Simulation summary

- beta-Si3N4 (P6_3/m, No. 176), titanium dopant on a silicon site complexed with a nitrogen vacancy defect, charge +3, on the N site with 3 Si at 1.73 Å, atom: Si with 3 N at 1.66 Å, 2.4 Å from the defect: HSE06 ΔSCF on r2SCAN geometries (remark: such values missed their lab check; the frozen core may make Si's shifts 10 to 20% too large) core-level Si 2p binding-energy shift (relative to the perfect crystal) 2.20 eV
- B_Si + H near the Si4O5N2/Si(001) interface, 1.1 Å into the Si from interface 1: hybrid DFT (HSE06) (remark: one site in one model) net spin moment (charge state 0) 0.00 μB
- Rh (Fm-3m, No. 225), decohesion at a (111) layer of iridium atoms substituting for rhodium, 4.0 Ir per nm² or 1 per 4 primitive cells of the plane, neutral cell, cut between atomic planes 2.19 Å apart: PBEsol on rescaled r2SCAN geometries (remark: the same calculation in r2SCAN missed its lab check) change in the relaxed work of separation per Ir atom (its segregation energy from the crystal to the new surface, negative if it embrittles) 0.11 eV, relative change in the relaxed work of separation (from the pure crystal's) 1.4 %
- OH-terminated α-Al2O3(0001) with 15.3 bridging OH nm⁻², band of the O-H stretch of OH bonded to two Al (3 modes per cell) at the reacting site after the step O-H* + (O)2MoF4* → (O)3MoF3* + HF (earlier: MoF6 binds at O-H and loses F as HF, then the grafted group loses F as HF to another O-H), 1.4 nm² cell: r2SCAN+rVV10 (remark: not checked against measurements; the product may have lower forms) infrared intensity (per cell, field normal to the surface) 40 km/mol
- reaction 5 Mo((CH3)3CN)2(N(CH3)2)2(g) + 3/2 Si2H6(g) → Mo5Si3(s) + 10 CH3C(CH2)CH3(g) + 20 HCN(g) + 59/2 H2(g): ωB97M(2) with measured sublimation enthalpies and rev-vdW-DF2's formation energy of the solid (remark: the same calculation in ωB97M-V missed its lab check) reaction enthalpy at 298 K 28.58 eV
- Al(C2H5)3* → Al(C2H5)2* + C2H5* on Al-terminated θ-CuAl2(001) with 6.2 preadsorbed I atoms per nm², 1.46 nm² cell: RPBE//rev-vdW-DF2 (remark: it binds differently on the clean surface) energy of the transition state less that on the clean surface, both relative to the gas 1.91 eV
- C_Si near the 4H-SiC(0001)/Al2O3 interface, 3.4 Å into the 4H-SiC from interface 1, the Si face, (0001), of 4H-SiC against Al2O3, at a site bonded to 4 C: hybrid DFT (HSE06) (remark: one site in one model; one charge is only metastable; this method missed its lab check) vertical level above valence band of 4H-SiC (charge -2 to -1) 2.31 eV, relaxation energy after the vertical transition (charge -2 to -1) 0.84 eV, mass-weighted displacement ΔQ between the charge states (-1/-2) 1.3 amu^½ Å
- (-111) surface of monoclinic HfO2, hydroxylated with 2.3 terminal and 2.3 bridging OH per nm², reaction O-H* + O-Mg(OH)* → (O)2Mg* + H2O (condensation; following O-H* + MgCp2 → O-Mg(C5H5)* + CpH and then O-Mg(C5H5)* + H2O → O-Mg(OH)* + CpH; the grafted Mg is bonded to two O and one OH of the surface), 1.31 nm² cell: HSE06-D3(BJ)//r2SCAN+rVV10 calculated gap of the thin slab with its surface states (before the step) 5.83 eV, highest occupied level of the slab (before the step, relative to vacuum) -7.28 eV, lowest unoccupied level of the slab (before the step, relative to vacuum) -1.45 eV, calculated gap of the thin slab with its surface states (at the transition state) 5.35 eV, calculated gap of the thin slab with its surface states (after the step, with any gaseous product gone) 4.85 eV, highest occupied level of the slab (after the step, with any gaseous product gone, relative to vacuum) -6.56 eV